DFT results

With rev-vdW-DF2, we obtain for Si2H6 on Si-terminated tetragonal MoSi2(112) in the presence of preadsorbed chlorine (8.1 × 10¹⁴ atoms/cm²) (1.24 nm² cell) (remark: the surface itself rearranges; the layer has a lower arrangement that the search missed; may include a further rebuilding of the surface) a max. Si-H bond length (adsorbate) of 1.50 Å and a Si–Si bond distance in the adsorbate of 2.35 Å.
With LDA on r2SCAN+rVV10 geometries, we obtain for an isolated slab with 6 metal-atom layers built from bulk P21/c Hf0.5Zr0.5O2 in the (-111) orientation (Hf and Zr in alternate planes, bare, doped with 2 In for Hf and 1 O vacancy per 44 Å² cell, dopants in the second cation layer) (remark: not checked against measurements; includes a move of the O vacancy to the surface) an E_sol(In) per In, bixbyite In2O3 absorbed, monoclinic HfO2 expelled of 0.688 eV per In and a vacuum-level step change ΔΔE_vac (doped minus undoped, dopant side minus opposite side) of -0.69 eV.
Calculations on a regular oxygen atom near the interface of GeO2 on germanium(001) (0.6 Å into the amorphous GeO2 from interface 1, total charge +1, reaction: H in a bond of the channel → H on the interface's O) with r2SCAN + transition-state theory with a kT/h prefactor (remark: one path at one site in one model; an end point may not be fully relaxed; more than one step, with one saddle converged; the reactants have a lower arrangement; not checked against measurements) yield a log10(kf/s⁻¹) with zero-point energy correction at 125 °C of 4.7 and a log10(kf/s⁻¹) with zero-point energy correction at 400 °C of 8.3.
Calculations on a supported Co_2 cluster on bare m-WO3(001) (unreacted with the surface) with HSE06+D3(BJ)//r2SCAN+rVV10 (remark: the same calculation in r2SCAN+rVV10 missed its lab check; an atom lies within the surface; the program warned about an electronic state) yield an E(heaped or upright) − E(flat-lying) of -0.25 eV.
Calculations on the 7-cation-layer free-standing (0001) slab of hexagonal wurtzite AlN (P63mc) (2×2 cell, with 3 × (OH⁻ added on the positive face and H⁺ added on the negative face), doped with 1 La for Al per 33 Å² cell, dopants in the middle layers) with PBEsol on r2SCAN+rVV10 geometries (remark: not checked against measurements) yield a solution energy (taking up rock-salt LaN and giving off wurtzite AlN) of 3.399 eV per La.
Calculations on O2* → 2 O* on Ru(10-15) with 1.2 nm⁻² of preadsorbed 2,3-dimethylbutadiene (1.69 nm² cell, dmbd: 2,3-dimethylbutadiene) with r2SCAN+rVV10//rev-vdW-DF2 (remark: the same calculation in rev-vdW-DF2 missed its lab check on clean surfaces' barriers; the clean surface's value is doubtful; the clean surface's cell may differ in width) yield a ΔΔE_TS (covered − clean, each vs. gas phase) of -0.05 eV.
Calculations on SiMe3Cl adsorbed on hydroxylated monoclinic ZrO2(001), with 7.5 bridging OH per nm² (coverage 0.93 per nm², intact) with r2SCAN+rVV10 (remark: not checked against measurements; at best metastable, as a reacted form is lower in r2SCAN+rVV10) yield an adsorption energy (negative if bound) of -0.65 eV.
Calculations on an O vacancy (1.9 Å into the amorphous SiO2 from the electrode's outer plane; nearest its centre are Si at 1.2 Å, Ti at 1.9 Å and O at 2.4 Å) in a stack of amorphous SiO2 between TiN(001) electrodes with 1.7 more O per nm² with PBEsol on r2SCAN geometries (remark: atoms' shifts narrowly missed their lab check; one small model of the interface) yield a defect-induced initial-state Si 2p core-level shift for one atom 1.2 Å from the defect center of -0.52 eV, a defect-induced initial-state Ti 2p core-level shift for one atom 1.9 Å from the defect center of -0.32 eV, a defect-induced initial-state O 1s core-level shift for one atom 2.4 Å from the defect center of -0.40 eV, a defect-induced initial-state O 1s core-level shift for one atom 2.5 Å from the defect center of -0.38 eV, a defect-induced initial-state O 1s core-level shift for one atom 2.7 Å from the defect center of -0.39 eV and an average initial-state N 1s BE shift due to the defect for 2 atoms 2.8 Å from its center of 0.08 eV.
With optB88-vdW//rev-vdW-DF2, we obtain for Al(C2H5)3 adsorbed on the Al-terminated Al3Ti(110) surface precovered with 17.1 Al atoms/nm² (1.4 nm² cell) (remark: the same calculation in rev-vdW-DF2 missed its lab check on clean surfaces) an adsorption energy E_ads (negative = bound) of -1.06 eV.
With DD-PBE0 on HSE06 geometries, we obtain for a defect pair of Al-site Zn and Al-site Mg (Zn_Al–Mg_Al) in AlN (charge +1, spin 3/2, about C1 symmetry, nucleus: N with 2 Al at 1.87 Å, 1 Zn at 2.00 Å and 1 Mg at 2.04 Å, 3.31 Å from the atom with the most spin) (remark: the ground state is unsure) an isotropic ¹⁴N hfcc of 4.43 MHz, a nitrogen-14 anisotropic hyperfine parameter (A∥ − a)/2 of 8.31 MHz, a ¹⁴N quadrupole coupling constant e²qQ/h of 4.77 MHz and a N↑ − N↓ in the atom's Voronoi cell of 0.549 electrons.
Calculations on a surface Si atom (bonded to 4 Ni and Si, and to Ga of the adsorbate; 0.2 Å above the adsorbate-free surface's top heavy atom) beside intact adsorbed GaCl3 on bare NiSi(010), in the setting Pnma, whose b is the shortest axis (coverage 0.89 per nm²) with r2SCAN+rVV10 (remark: the thin slab distorts; the surface is metastable, as it has a lower form; partly dissociated, with a bond stretched by over 18%; at best metastable, as a reacted form is lower) yield a shortest Si–Ni bond of 2.28 Å, a maximum bond distance r_max(Si–Ni) of 2.44 Å, a bonded Si–Si distance of 2.48 Å and a bond length between surface Si and adsorbate Ga of 2.40 Å.
Calculations on the H3PO4-promoted aqueous hydrolysis of the Si-Si bond of SiH(OH)2-SiH3 (Si cluster model) (3 further explicit waters, etchant at 1 mol/L, direct path with no adduct) with LC-ωPBE-D3(BJ)/SMD//B3LYP-D4 (remark: this method missed its lab check) yield a Gibbs free energy of association of the separated reactants into the reactant complex at 25 °C of 23.4 kJ mol⁻¹, a free energy of activation (ΔG‡) measured from the separate reactants for Si-Si bond rupture accompanied by Si-O bond formation and 2 hydrogen transfers at 25 °C of 116.3 kJ mol⁻¹ and a ΔGPC relative to isolated reactants (T = 25 °C) of -85.1 kJ mol⁻¹.